Calculated properties

With PBE, we obtain for spinel Y2CdSe4 in Fd-3m an enthalpy of formation of -1.5 eV/atom.
With GW (G₀W₀@PBE), we obtain for ordered Zr0.5Ti0.5S3 in Pm a calculated E_gap of 1.5 eV.
With PBE, we obtain for the (110) surface of MnPdNiAl in P4mm (6.3 Å film) a magnetic moment per atom of 1.0 Bohr magnetons per atom.
With MACE-MPA-0+D3(BJ) (machine-learned potential), we obtain for PbZnSSe in P3m1 a second-order elastic constant C44 of 3.60 GPa and a Poisson's ratio ν_H in the Hill approximation of 0.310.
With LDA, we obtain for Bi substituting for Te (6-fold site) in a sheet of Sb2Te3 (under -0.5% of biaxial strain in its plane, 16.7% Bi) a z_max − z_min of the atomic positions of 7.441 Å, an average distance from the impurity site to the 6 nearest atoms of 3.116 Å and a per-atom area change ΔA/A_0 of 0.000 %.
Experiment gives SnO2 (P42/mnm) an electron affinity of 5 eV. With r²SCAN, we obtain for the tetragonal rutile SnO2(100) surface (11.9 Å film) an E_vac − E_CBM of 6.5 eV.
With PBEsol, we obtain for Co(V) in Ti2VN3 in I4/mmm (1 in 5) an electronic DOS in a window of about ±0.4 eV centered on the Fermi energy of 0.559 states/eV per atom.
With r2SCAN+D4, we obtain for the Ga3AsSb2(010) surface in Imm2 (19.0 Å film) an E_vac − E_VBM of 4.7 eV.
Calculations on neutral Va(S) (next to 3 W) in TaWS2Se2 in P3m1 (24-atom cell, from the pure elements) with SevenNet-l3i5 (machine-learned potential) (remark: doubtful: it includes the strain energy of another functional's geometry) yield an energy of formation of 2.9 eV.
With rev-vdW-DF2, we obtain for a sheet of Sb2S3 in R-3m (1 layer) a m_e* of 0.16 m_e.
With PET-OMat-S (machine-learned potential), we obtain for MoCr2Si6 in C222 a V/N of 12 Å3/atom.
Calculations on a 2D form of Hf2As2BrI in Pmm2 (1 layer) with PBE+D3(BJ) (remark: doubtful) yield an electronic DOS in a window of about ±0.2 eV centered on the Fermi energy of 0.083 states/eV per atom.